DFT results

When MgZn4S5 [P3m1] is calculated with DFT-r2SCAN, the mass per unit volume is 3.67 g/cc, the decomposition energy (negative if stable) is 18 meV/atom and the cohesive energy per atom is 3.34 eV atom⁻¹.
When Hf3SiN [Cmcm, orthorhombic] is calculated with DFT-r2SCAN, the mass per unit volume is 12.13 g/cc, the decomposition energy (negative if stable) is -6 meV/atom, the cohesive energy per atom is 6.96 eV atom⁻¹ and the density of states at the Fermi level is 0.40 per eV per atom.
When GaSnS3 [P-31m] is calculated with r²SCAN+rVV10, the mass per unit volume is 4.20 g/cc, the decomposition energy (negative if stable) is 278 meV/atom and the cohesive energy per atom is 3.55 eV atom⁻¹.
We ran DFT-r2SCAN on Cs2Ca2Be3F12 (cesium calcium beryllium fluoride) [P2_13, cubic] and found that its mass per unit volume is 3.31 g/cc, its decomposition energy (negative if stable) is -1 meV/atom and its cohesive energy per atom is 5.13 eV atom⁻¹.
When intermetallic CaZnSn [P6_3mc, hexagonal] is calculated with DFT-r2SCAN, the mass per unit volume is 5.26 g/cc, the decomposition energy (negative if stable) is -55 meV/atom, the cohesive energy per atom is 2.86 eV atom⁻¹ and the density of states at the Fermi level is 0.09 per eV per atom.
We ran r²SCAN+rVV10 on SnCdAsP [I2_12_12_1, orthorhombic] and found that its mass per unit volume is 5.28 g/cc, its decomposition energy (negative if stable) is 4 meV/atom and its cohesive energy per atom is 3.01 eV atom⁻¹.
When AuSbAs [P2_13, cubic] is calculated with r²SCAN+rVV10, the mass per unit volume is 9.69 g/cc, the decomposition energy (negative if stable) is 15 meV/atom, the cohesive energy per atom is 3.25 eV atom⁻¹ and the density of states at the Fermi level is 0.44 per eV per atom.
We ran DFT-HSE06 on Tl3PrS3 (thallium praseodymium sulfide) [R-3, rhombohedral] and found that its mass per unit volume is 6.17 g/cc and its decomposition energy (negative if stable) is 36 meV/atom.
When RuAsP [P2/m, monoclinic] is calculated with r²SCAN+rVV10, the mass per unit volume is 7.34 g/cc, the decomposition energy (negative if stable) is 40 meV/atom and the cohesive energy per atom is 4.98 eV atom⁻¹. When RuAsP (loellingite, Pnnm) is measured, the density is 7.41 g/cm³ (298 K).
When CuS2Br6 [P-1] is calculated with rev-vdW-DF2, the mass per unit volume is 4.13 g/cc, the decomposition energy (negative if stable) is 39 meV/atom and the density of states at the Fermi level is 0.48 per eV per atom.
When ordered KTe0.5Se1.5 [P2_1/c, monoclinic] is calculated with r²SCAN+rVV10, the mass per unit volume is 3.55 g/cc, the decomposition energy (negative if stable) is 8 meV/atom and the cohesive energy per atom is 2.91 eV atom⁻¹.
When intermetallic NaIn2Sn3 [P-3m1, trigonal] is calculated with r²SCAN+rVV10, the mass per unit volume is 6.54 g/cc, the decomposition energy (negative if stable) is 100 meV/atom, the cohesive energy per atom is 2.85 eV atom⁻¹ and the density of states at the Fermi level is 0.46 per eV per atom.
When TiCoPt2 [P4/mmm] is calculated with DFT-r2SCAN, the mass per unit volume is 14.71 g/cc, the decomposition energy (negative if stable) is -21 meV/atom, the cohesive energy per atom is 5.95 eV atom⁻¹ and the density of states at the Fermi level is 0.25 per eV per atom.
When intermetallic Zn3Al2 [R-3m, rhombohedral] is calculated with DFT-r2SCAN, the mass per unit volume is 5.50 g/cc, the decomposition energy (negative if stable) is 28 meV/atom, the cohesive energy per atom is 2.29 eV atom⁻¹ and the density of states at the Fermi level is 0.26 per eV per atom.
We ran DFT-r2SCAN on Sc4SiTe3 [P2/c, monoclinic] and found that its mass per unit volume is 5.02 g/cc, its decomposition energy (negative if stable) is 5 meV/atom, its cohesive energy per atom is 4.69 eV atom⁻¹ and its density of states at the Fermi level is 0.46 per eV per atom.
When Pd5SnAs [P4/mmm] is calculated with DFT-r2SCAN, the mass per unit volume is 10.59 g/cc, the decomposition energy (negative if stable) is -31 meV/atom, the cohesive energy per atom is 4.27 eV atom⁻¹ and the density of states at the Fermi level is 0.49 per eV per atom.